Calculated properties

| crystal | space group | case | theory | remark | PL band width W(0 K) for hole capture by the -4 state [eV] |
|---|---|---|---|---|---|
| monoclinic HfO2 | P21/c | arsenic replacing hafnium (As_{Hf}), total spin moment of 0 μB in the -3 charge state and 1 μB in the -4 charge state | HISS | one charge is never the lowest (negative U); the same atoms are lower as another defect; a lower electronic state was found; it has rearranged away from the named sites; one vibration describes it poorly; the host also self-traps holes; such values missed their lab check | 0.40 |